DFT results

According to r²SCAN, MgHf₂C (P6₃/mmc) has a field gradient Vzz (Mg) of -2.62 ×10²¹ V/m², a field gradient's asymmetry (Mg) of 0.00, a quadrupole coupling size (Mg) of 12.6 MHz, a highest NQR line (Mg) of 3.78 MHz, a field gradient Vzz (Hf) of 14.2 ×10²¹ V/m² and a field gradient's asymmetry (Hf) of 0.00.

At the r²SCAN level, V₃Mo₃Al₂ (R32) shows a field gradient Vzz (V) of 2.45 ×10²¹ V/m², a field gradient's asymmetry (V) of 0.26, a quadrupole coupling size (V) of 3.07 MHz, a highest NQR line (V) of 0.654 MHz, a field gradient Vzz (Mo) of 15.9 ×10²¹ V/m² and a field gradient's asymmetry (Mo) of 0.10.

According to r²SCAN, Ba₃Lu₂MoO₉ (P3̄m1) has a field gradient Vzz (Lu) of 0.086 ×10²¹ V/m², a field gradient's asymmetry (Lu) of 0.00, a quadrupole coupling size (Lu) of 7.27 MHz, a highest NQR line (Lu) of 1.56 MHz, a field gradient Vzz (Mo) of 1.45 ×10²¹ V/m² and a field gradient's asymmetry (Mo) of 0.00.

At the r²SCAN level, HfNiAl₄ (Cmcm) shows a field gradient Vzz (Hf) of 14.8 ×10²¹ V/m², a field gradient's asymmetry (Hf) of 0.73, a quadrupole coupling size (Hf) of 1209 MHz, a highest NQR line (Hf) of 244 MHz, a field gradient Vzz (Ni) of -2.54 ×10²¹ V/m² and a field gradient's asymmetry (Ni) of 0.88.